Calculated properties

La3Ni2Zn in P21/c by DFT-r2SCAN → Drude plasma frequency 1.89 eV, vF,rms 2.08 ×10⁵ m/s, ρλ 30.5 ×10⁻¹⁶ Ω m², minimum plasma energy ħω_p 1.73 eV, maximum plasma frequency 2.04 eV, resistivity × MFP along the best axis 26.6 ×10⁻¹⁶ Ω m²
YbPdSn in P-62m by DFT-r2SCAN → Drude plasma frequency 2.99 eV, vF,rms 2.56 ×10⁵ m/s, ρλ 16.2 ×10⁻¹⁶ Ω m², minimum plasma energy ħω_p 2.69 eV, maximum plasma frequency 3.52 eV, resistivity × MFP along the best axis 13.8 ×10⁻¹⁶ Ω m²
Pt2Ag3 in Pm by DFT-r2SCAN → Drude plasma frequency 5.01 eV, vF,rms 5.96 ×10⁵ m/s, ρλ 13.1 ×10⁻¹⁶ Ω m², minimum plasma energy ħω_p 4.09 eV, maximum plasma frequency 6.31 eV, resistivity × MFP along the best axis 8.19 ×10⁻¹⁶ Ω m²
Ba₂Au₃Sn₅ in C2/c, no. 15 by DFT-r2SCAN → Drude plasma frequency 3.17 eV, vF,rms 6.10 ×10⁵ m/s, ρλ 32.9 ×10⁻¹⁶ Ω m², minimum plasma energy ħω_p 2.81 eV, maximum plasma frequency 3.38 eV, resistivity × MFP along the best axis 28.2 ×10⁻¹⁶ Ω m²
La₄Co₃Ni in Pmm2, no. 25 by DFT-r2SCAN → Drude plasma frequency 1.79 eV, vF,rms 2.10 ×10⁵ m/s, ρλ 35.0 ×10⁻¹⁶ Ω m², minimum plasma energy ħω_p 1.12 eV, maximum plasma frequency 2.42 eV, resistivity × MFP along the best axis 20.6 ×10⁻¹⁶ Ω m²
MgNiIrSn in F-43m by DFT-r2SCAN → Drude plasma frequency 5.94 eV, vF,rms 5.95 ×10⁵ m/s, ρλ 9.08 ×10⁻¹⁶ Ω m²
HfTa₂Fe₉ in R3̄m, no. 166 by DFT-r2SCAN → Drude plasma frequency 2.66 eV, vF,rms 2.68 ×10⁵ m/s, ρλ 20.0 ×10⁻¹⁶ Ω m², minimum plasma energy ħω_p 2.21 eV, maximum plasma frequency 2.86 eV, resistivity × MFP along the best axis 17.4 ×10⁻¹⁶ Ω m²
Mg₅AgAl in C2/c, no. 15 by DFT-r2SCAN → Drude plasma frequency 4.94 eV, vF,rms 7.32 ×10⁵ m/s, ρλ 16.2 ×10⁻¹⁶ Ω m², minimum plasma energy ħω_p 4.71 eV, maximum plasma frequency 5.07 eV, resistivity × MFP along the best axis 15.4 ×10⁻¹⁶ Ω m²
Ta₄W₃Mo in Pmmm, no. 47 by DFT-r2SCAN → Drude plasma frequency 7.19 eV, vF,rms 6.61 ×10⁵ m/s, ρλ 7.17 ×10⁻¹⁶ Ω m², minimum plasma energy ħω_p 6.42 eV, maximum plasma frequency 7.88 eV, resistivity × MFP along the best axis 5.94 ×10⁻¹⁶ Ω m²
GdYbAg2 in Fm-3m by DFT-r2SCAN → Drude plasma frequency 4.34 eV, vF,rms 4.28 ×10⁵ m/s, ρλ 12.0 ×10⁻¹⁶ Ω m²
Y₂PdPt₄Ga₃ in P4̄m2, no. 115 by DFT-r2SCAN → Drude plasma frequency 4.00 eV, vF,rms 5.50 ×10⁵ m/s, ρλ 17.9 ×10⁻¹⁶ Ω m², minimum plasma energy ħω_p 3.16 eV, maximum plasma frequency 4.35 eV, resistivity × MFP along the best axis 15.1 ×10⁻¹⁶ Ω m²
YMn2CP in Cmcm by DFT-r2SCAN → Drude plasma frequency 0.99 eV, vF,rms 1.60 ×10⁵ m/s, ρλ 89.6 ×10⁻¹⁶ Ω m², minimum plasma energy ħω_p 0.45 eV, maximum plasma frequency 1.25 eV, resistivity × MFP along the best axis 57.7 ×10⁻¹⁶ Ω m²
NbMn₂Pt₉ in P4/mmm, no. 123 by DFT-r2SCAN → Drude plasma frequency 3.98 eV, vF,rms 3.61 ×10⁵ m/s, ρλ 12.8 ×10⁻¹⁶ Ω m², minimum plasma energy ħω_p 3.36 eV, maximum plasma frequency 4.26 eV, resistivity × MFP along the best axis 11.4 ×10⁻¹⁶ Ω m²
CaCu₃S₃ in R3̄, no. 148 by DFT-r2SCAN → Drude plasma frequency 2.38 eV, vF,rms 2.55 ×10⁵ m/s, ρλ 24.1 ×10⁻¹⁶ Ω m², minimum plasma energy ħω_p 1.47 eV, maximum plasma frequency 2.72 eV, resistivity × MFP along the best axis 18.7 ×10⁻¹⁶ Ω m²
Sr₂Pt₈As in Amm2, no. 38 by DFT-r2SCAN → Drude plasma frequency 3.49 eV, vF,rms 4.36 ×10⁵ m/s, ρλ 18.9 ×10⁻¹⁶ Ω m², minimum plasma energy ħω_p 2.69 eV, maximum plasma frequency 4.40 eV, resistivity × MFP along the best axis 12.3 ×10⁻¹⁶ Ω m²
Ta2GaB in P63/mmc by DFT-r2SCAN → Drude plasma frequency 4.06 eV, vF,rms 6.61 ×10⁵ m/s, ρλ 20.9 ×10⁻¹⁶ Ω m², minimum plasma energy ħω_p 3.82 eV, maximum plasma frequency 4.49 eV, resistivity × MFP along the best axis 16.8 ×10⁻¹⁶ Ω m²
YMgGe in Pnma by DFT-r2SCAN → Drude plasma frequency 2.72 eV, vF,rms 3.71 ×10⁵ m/s, ρλ 26.6 ×10⁻¹⁶ Ω m², minimum plasma energy ħω_p 2.29 eV, maximum plasma frequency 3.05 eV, resistivity × MFP along the best axis 23.5 ×10⁻¹⁶ Ω m²
CeCo₂As₂ in I4/mmm, no. 139 by DFT-r2SCAN → Drude plasma frequency 2.94 eV, vF,rms 2.97 ×10⁵ m/s, ρλ 21.6 ×10⁻¹⁶ Ω m², minimum plasma energy ħω_p 2.92 eV, maximum plasma frequency 2.98 eV, resistivity × MFP along the best axis 21.4 ×10⁻¹⁶ Ω m²
Sc3Ni6Ga2 in Im-3m by DFT-r2SCAN → Drude plasma frequency 2.17 eV, vF,rms 2.12 ×10⁵ m/s, ρλ 24.3 ×10⁻¹⁶ Ω m²
Hf3NiCu2Zn3 in P-62m by DFT-r2SCAN → Drude plasma frequency 3.59 eV, vF,rms 3.35 ×10⁵ m/s, ρλ 13.8 ×10⁻¹⁶ Ω m², minimum plasma energy ħω_p 2.34 eV, maximum plasma frequency 5.26 eV, resistivity × MFP along the best axis 6.25 ×10⁻¹⁶ Ω m²
ScMg14Ag in P4/mmm by DFT-r2SCAN → Drude plasma frequency 4.08 eV, vF,rms 6.36 ×10⁵ m/s, ρλ 19.8 ×10⁻¹⁶ Ω m², minimum plasma energy ħω_p 4.00 eV, maximum plasma frequency 4.23 eV, resistivity × MFP along the best axis 18.5 ×10⁻¹⁶ Ω m²
Ta₂VAu₂ in I4/mmm, no. 139 by DFT-r2SCAN → Drude plasma frequency 3.96 eV, vF,rms 3.75 ×10⁵ m/s, ρλ 12.3 ×10⁻¹⁶ Ω m², minimum plasma energy ħω_p 3.11 eV, maximum plasma frequency 4.33 eV, resistivity × MFP along the best axis 10.5 ×10⁻¹⁶ Ω m²
LaTiTe3 in C2/m by r2SCAN+rVV10 → Drude plasma frequency 0.98 eV, vF,rms 2.19 ×10⁵ m/s, ρλ 122 ×10⁻¹⁶ Ω m², minimum plasma energy ħω_p 0.60 eV, maximum plasma frequency 1.33 eV, resistivity × MFP along the best axis 70.9 ×10⁻¹⁶ Ω m²
Ti₅VC₃ in C2/m, no. 12 by DFT-r2SCAN → Drude plasma frequency 3.04 eV, vF,rms 2.79 ×10⁵ m/s, ρλ 15.8 ×10⁻¹⁶ Ω m², minimum plasma energy ħω_p 2.76 eV, maximum plasma frequency 3.38 eV, resistivity × MFP along the best axis 12.3 ×10⁻¹⁶ Ω m²
Mg₂Zr₂Rh₃ in R3̄m, no. 166 by DFT-r2SCAN → Drude plasma frequency 4.02 eV, vF,rms 4.71 ×10⁵ m/s, ρλ 15.1 ×10⁻¹⁶ Ω m², minimum plasma energy ħω_p 3.19 eV, maximum plasma frequency 4.38 eV, resistivity × MFP along the best axis 12.9 ×10⁻¹⁶ Ω m²
V₂WMo₂ in C2/m, no. 12 by DFT-r2SCAN → Drude plasma frequency 5.64 eV, vF,rms 5.76 ×10⁵ m/s, ρλ 9.70 ×10⁻¹⁶ Ω m², minimum plasma energy ħω_p 5.25 eV, maximum plasma frequency 5.97 eV, resistivity × MFP along the best axis 8.94 ×10⁻¹⁶ Ω m²
Ni₂Al₂Si in Pmmn, no. 59 by DFT-r2SCAN → Drude plasma frequency 5.81 eV, vF,rms 7.40 ×10⁵ m/s, ρλ 11.4 ×10⁻¹⁶ Ω m², minimum plasma energy ħω_p 4.28 eV, maximum plasma frequency 6.59 eV, resistivity × MFP along the best axis 8.96 ×10⁻¹⁶ Ω m²
Pt₂ZrIn in Fm3̄m, no. 225 by DFT-r2SCAN → Drude plasma frequency 5.93 eV, vF,rms 6.85 ×10⁵ m/s, ρλ 9.85 ×10⁻¹⁶ Ω m²
Sc2VInC in P4/mmm by DFT-r2SCAN → Drude plasma frequency 2.16 eV, vF,rms 3.32 ×10⁵ m/s, ρλ 37.3 ×10⁻¹⁶ Ω m², minimum plasma energy ħω_p 2.07 eV, maximum plasma frequency 2.34 eV, resistivity × MFP along the best axis 33.4 ×10⁻¹⁶ Ω m²
MnZrSe4 in P2/m by r2SCAN+rVV10 → Drude plasma frequency 0.32 eV, vF,rms 1.73 ×10⁵ m/s, ρλ 973 ×10⁻¹⁶ Ω m², minimum plasma energy ħω_p 0.16 eV, maximum plasma frequency 0.41 eV, resistivity × MFP along the best axis 615 ×10⁻¹⁶ Ω m²
BiMgO3 in Pnma by DFT-r2SCAN → Drude plasma frequency 1.49 eV, vF,rms 2.19 ×10⁵ m/s, ρλ 52.0 ×10⁻¹⁶ Ω m², minimum plasma energy ħω_p 0.73 eV, maximum plasma frequency 2.15 eV, resistivity × MFP along the best axis 26.3 ×10⁻¹⁶ Ω m²
Ba₂SbO₄ in I4/mmm, no. 139 by DFT-r2SCAN → Drude plasma frequency 2.99 eV, vF,rms 7.98 ×10⁵ m/s, ρλ 43.7 ×10⁻¹⁶ Ω m², minimum plasma energy ħω_p 0.20 eV, maximum plasma frequency 3.66 eV, resistivity × MFP along the best axis 29.2 ×10⁻¹⁶ Ω m²